With r2SCAN+rVV10, we obtain for lanthanum iron silicide (LaFeSi$_{2}$) (Cmcm) (remark: doubtful: it includes the strain energy of another functional's geometry) a formation energy of -0.6 eV/atom. Calculations on the (001) surface of ScAgSe2 (P212121) (6.5 Å film) with r2SCAN meta-GGA yield a calculated band gap of 2.0 eV. With PET-MAD-S 1.6 (machine-learned potential), we obtain for a neutral missing Sb atom (7-fold site) in calcium copper antimonide (CaCu$_{6}$Sb$_{4}$) (P3) (33-atom cell, μ$_{i}$ = μ$_{i}$(pure element)) a formation energy of 1.0 eV. With HSE06 hybrid DFT, we obtain for Y3RhPd2InSn2 (Amm2) a density of states within about 0.2 eV of the Fermi level of 0.377 states/eV per atom. With MACE-MPA-0 (machine-learned potential), we obtain for magnesium zinc mercury selenide (Mg$_{2}$ZnHgSe$_{4}$) (Cm) a shear modulus (Hill average) of 17.37 GPa, a Young's modulus (Hill average) of 46.26 GPa, a highest zone-centre vibration of the computed cell of 269.4 cm⁻¹, an energy of mixing from MgHgSe2 and MgZnSe2 in the Cm structure of 7.214 meV/atom, a Poisson's ratio (Hill average) of 0.331 and a longitudinal speed of sound in a polycrystal of 3.783 km/s. Calculations on P substituting for O (4-fold site) in Sr3Sc2O5Te (P4/mmm) (20% P) with HSE06 hybrid DFT yield a calculated widest gap near the Fermi level of 0.563 eV and a calculated gap between filled and empty levels of 0.000 eV. With r2SCAN meta-GGA, we obtain for Ge substituting for Al (11-fold site) in Fe5Al8 (I-43m) (1 in 16) a lattice constant a of 8.789 Å, a mean distance from the doped site to its 11 nearest neighbours of 2.650 Å and a change in volume per atom of 0.428 %. With HSE06 hybrid DFT, we obtain for MgHgTe2 (P3m1) a lattice constant a of 4.612 Å, a lattice constant c of 7.506 Å, a density of 5.765 g/cm³, a mean distance to the nearest neighbour of 2.813 Å and a shortest distance between two atoms of 2.800 Å. Calculations on K$_{2}$CdGeSe$_{4}$(001) surface (I$\bar{4}$2m) (thickness t = 16.9 Å) with r2SCAN+D3(BJ)-ATM yield a calculated band gap of 0.2 eV. Calculations on a sheet of hafnium titanium telluride (HfTiTe$_{4}$) (P2/m) (1-layer slab) with HSE06+D3(BJ) yield a calculated band gap of 0.0 eV. Calculations on a (10$\bar{1}$0) slab of titanium copper telluride (Ti$_{6}$CuTe$_{2}$) (P$\bar{6}$2m) (thickness t = 6.1 Å) with HISS yield a calculated band gap of 0.0 eV. With r2SCAN+SOC, we obtain for the Ca-Zn-Ga-Sn compound Ca$_{2}$Zn$_{3}$Ga$_{4}$Sn (P$\bar{4}$m2) a density of states within about 0.4 eV of the Fermi level of 0.231 states/eV per atom.